Within MPB, on r2SCAN with the gap of HSE06, Mg3O6W (space group P2_1/c) is found to have a least pitch of two waveguides at 633 nm of 1017 nm.